First-principles data

Calculations on sphalerite-type GaN with Zn and Hf occupying 16.7% and 16.7% of the cation sublattice, respectively (stress-free, one quasi-random Ga32Zn8Hf8N48 cell) with HSE06 on r²SCAN+rVV10 geometries (remark: this method missed its lab check) yield a theoretical band-gap energy (counting any defect levels) of 2.80 eV.
Calculations on sphalerite-type AlN with Mg and Ti occupying 8.33% and 8.33% of the cation sublattice, respectively (stress-free, one quasi-random Al40Mg4Ti4N48 cell) with r2SCAN (remark: the same calculation in HSE06 missed its lab check) yield a theoretical band-gap energy (counting any defect levels) of 2.19 eV.
Calculations on wurtzite GaN with 4.17% Ca and 4.17% Si on the cation sublattice (stress-free, one quasi-random Ga44Ca2Si2N48 cell, uniform polarization reversal through the layered hexagonal structure) with HSE06 on r²SCAN+rVV10 geometries yield a theoretical band-gap energy (at the transition state) of 2.67 eV.
With HSE06 on r²SCAN+rVV10 geometries, we obtain for Mg-doped polar orthorhombic HfO2 (Pca2₁) with Mg on 3.12% of cation sites and charge-compensating vacancies on 1.56% of O sites ((111) film at -1% biaxial strain, one quasi-random Hf31MgO63 cell, lowest unconstrained path found for polarization reversal in 32 formula units) a theoretical band-gap energy (at the transition state) of 5.68 eV.
Calculations on orthorhombic antipolar ZrO2 (space group No. 61, Pbca) containing germanium on 6.25% of its cation sites (clamped to the polar phase's (001) plane at -3% biaxial strain, in its own lowest orientation, one quasi-random Zr30Ge2O64 cell) with PBEsol (remark: not checked against measurements) yield a theoretical band-gap energy (counting any defect levels) of 3.21 eV.
Calculations on tetragonal (P42/nmc) HfO2 with Ti on 9.38% of the cation sites (stress-free, one quasi-random Hf29Ti3O64 cell) with PBEsol (remark: not checked against measurements; the tetragonal cell is distorted, and is tetragonal only on average) yield a theoretical band-gap energy (counting any defect levels) of 3.43 eV.
With DD-PBE0 on r²SCAN+rVV10 geometries, we obtain for B1 MgO with 4 substitutional Ba on the Mg sublattice per 16-formula-unit supercell (one quasi-random cell, stress-free, space group P1) (remark: not checked against measurements; the rock-salt cell is probably only metastable; the rock-salt cell is partly reconstructed) a theoretical band-gap energy of 5.41 eV.
With LDA, we obtain for rutile-phase TiO2 containing 4 Al in place of Ti and 2 vacant O sites per 12 formula units (lowest arrangement found, stress-free, space group Pmma) (remark: not checked against measurements) a theoretical band-gap energy of 2.05 eV.